{"formula": "α-cristobalite SiO2(101) surface with 4.9 single silanol groups per nm²", "case": "band of the C-C stretch of CH bonded to two C and Hf (the higher in wavenumber of 2 such; 2 modes per cell) at the reacting site before the step O-Hf(C5H5)(OH)2* + H2O → O-Hf(OH)3* + CpH (earlier: HfCp(NMe2)3 binds at O-H and loses NMe2 as HNMe2, then H2O replaces the grafted group's NMe2 with OH, releasing HNMe2 (twice)), slab model with a cell area of 1.6 nm²", "xc": "rev-vdW-DF2", "remark": "such values missed their lab check in r2SCAN+rVV10", "harmonic freq. (intensity-weighted avg.) [1/cm]": 1356}
{"formula": "clean germanium (100) surface with p(2×2) dimer buckling", "case": "band of the Ge-N stretch of N bonded to two C and Ge (one mode per cell) at the reacting site after the step Hf(NMe2)4 → Hf(NMe2)3* + NMe2*, slab model with a cell area of 1.3 nm²", "xc": "rev-vdW-DF2", "remark": "the product may have lower forms", "wave number (harmonic) [1/cm]": 522}
{"formula": "4H-silicon carbide", "case": "Si_{C}–Si_{C}, 4H polytype, charge 0, Cs symmetry, local vibrational mode: the 4th highest of 5, in a phonon gap", "xc": "r²SCAN", "remark": "its lab check passed, but had no case like this", "wave number within the harmonic approximation [1/cm]": 657, "harmonic wavenumber for ²⁸Si → ³⁰Si isotopic substitution at the Si atom of the defect [1/cm]": 654}
{"formula": "Si(001)-(2×1) slab with the remaining surface sites passivated by hydrogen", "case": "band of the umbrella of GeH3 bonded to Ge (one mode per cell) at the reacting site after the step Ge2H6(g) → Ge2H5* + H* (at the two atoms of one dimer (bare Si and bare Si)), slab model with a cell area of 2.4 nm²", "xc": "r²SCAN+rVV10", "remark": "the product may have lower forms", "wave number (harmonic) [1/cm]": 787, "harmonic frequency ω of the deuterated analog (D for H) [1/cm]": 564}
{"formula": "clean Ir(111) surface", "case": "band of the Ir-O stretch of O bonded to Ir and Mo (one mode per cell) at the reacting site after the step MoO2Cl* → MoO2* + Cl* (earlier: MoO2Cl2 dissociates at its bond to Cl), slab model with a cell area of 1.0 nm²", "xc": "r²SCAN+rVV10", "remark": "such values missed their lab check in r2SCAN+rVV10; the product may have lower forms", "wave number (harmonic) [1/cm]": 372}
{"formula": "InGaZnO4 (amorphous, surface OH: 6.9 nm⁻²)", "case": "band of the Hf-Cl stretch of Cl bonded to Hf (the higher in wavenumber of 2 such; one mode per cell) at the reacting site before the step O-H* + O-HfCl3* → (O)2HfCl2* + HCl (earlier: HfCl4 binds at O-H and loses Cl as HCl), slab model with a cell area of 1.2 nm²", "xc": "r²SCAN+rVV10", "remark": "such values missed their lab check in r2SCAN+rVV10; one small patch, and a learned potential made the glass", "wave number (harmonic) [1/cm]": 386, "harmonic frequency ω of the deuterated analog (D for H) [1/cm]": 386}
{"formula": "β-Si3N4(0001) surface terminated with 6.0 OH and 6.0 NH per nm²", "case": "band of the Si-O stretch of OH bonded to Si (4 modes per cell) at the reacting site before the step O-H* + Hf(NMe2)4 → O-Hf(NMe2)3* + HNMe2, slab model with a cell area of 1.5 nm²", "xc": "rev-vdW-DF2", "remark": "such values missed their lab check in r2SCAN+rVV10", "harmonic freq. (intensity-weighted avg.) [1/cm]": 890}
{"formula": "hafnium oxide", "sg": "Pca21", "case": "Sr_{Hf}–C_{O}, charge +1, at a 3-fold site of O, C1 symmetry, local vibrational mode: the 2nd highest of 2, an asymmetric O-C-O stretch", "xc": "PBEsol at r²SCAN's lattice", "remark": "its lab check passed, but had no case like this", "wave number within the harmonic approximation [1/cm]": 984}
{"formula": "bare Mo(110)", "case": "band of the Mo-C stretch of C bonded to three Mo and O (one mode per cell) at the reacting site after the step W(CO)6 → W(CO)5* + CO*, 1.1 nm² cell", "xc": "GGA-PBEsol", "remark": "such values missed their lab check in r2SCAN+rVV10; the product may have lower forms", "wave number (harmonic) [1/cm]": 408}
{"formula": "wurtzite gallium nitride", "sg": "P63mc", "case": "Si_{Ga}–Li_{Ga}, charge 0, Cs symmetry, local vibrational mode: the 6th highest of 11, in a phonon gap", "xc": "r²SCAN", "remark": "its lab check passed, but had no case like this", "wave number within the harmonic approximation [1/cm]": 438, "harmonic wavenumber for ²⁸Si → ³⁰Si isotopic substitution at the Si atom of the defect [1/cm]": 436, "ω_harm (⁶Li substituted for ⁷Li at the defect Li) [1/cm]": 447}
{"formula": "bare Ru(0001)", "case": "band of the bend of CH bonded to two C and two Ru (mixed with the bend of CH bonded to two C and Ru; the higher in wavenumber of 2 such; one mode per cell) at the reacting site after the step RuCp2 → Ru(C5H5)* + C5H5*, 1.0 nm² cell", "xc": "GGA-PBEsol", "remark": "such values missed their lab check in r2SCAN+rVV10; the product may have lower forms", "wave number (harmonic) [1/cm]": 865}